Computed values

Within r2SCAN, the H interstitial near the interfaces of a HfO₂/SiO₂/Si(110) gate stack (0.1 Å into the Si from interface 1, the upper (110) face of Si against SiO2, bonded to 1 O at charge +1, bonded to 1 Si at charge -1) (remark: one site in one model; its depth differs with its charge; the same calculation in HSE06 missed its lab check) is found to have a transition level above valence band of Si (+1/-1) of 0.69 eV. Within HISS, B on Si's site with added H near the interface of Si3N4 on Si(001) (0.7 Å into the Si from interface 1) (remark: one site in one model; a metastable level in HSE06; includes a wider rearrangement of the stack; the same calculation in HSE06 missed its lab check) is found to have a transition level above valence band of Si (+2/+1) of 0.04 eV.